Calculated properties

At the DFT (PBE) level, rubidium hexafluorostannate(IV) (space group P-3m1, trigonal) shows a volume of 18 Å³ per atom.

At the DFT (r2SCAN) level, a neutral Nb vacancy in TaNbCN (space group R3m) (28-atom cell) shows a density of states within about 0.4 eV of the Fermi level of 0.281 states/eV per atom.

At the DFT (PBEsol) level, the (10-10) delta′-niobium(III) nitride surface (7.8-Å-thick slab) shows a work function of 3.6 eV. In experiments on NbN (phase not stated), the work function is 3.92 eV.

According to DFT (PBEsol), neutral antisite Ge on the Si sublattice (site 3 of 3) in ordered Si0.5Ge0.5 (space group C2/m, monoclinic) (supercell of 36 atoms, under germanium-rich conditions) has a formation energy of 0.0 eV.